First-principles data

Within PBE0-D3(BJ) on r2SCAN+rVV10 geometries, one H2O molecule in amorphous TiSi2O6 (at one cell's bottleneck, in a ring of 4 Ti, 6 Si and 10 O atoms, centred 2.05 Å from the nearest atom of the undisturbed glass, closest contact H to O 1.82 Å) (remark: not checked against measurements; a learned potential made the glass; a lower path may be missing) is found to have a permeation activation energy EP (maximum along the most favorable pathway through the glass, measured from the free gas) of 0.19 eV and a migration energy Em (deepest site to the peak of the lowest-barrier path across the glass) of 1.22 eV.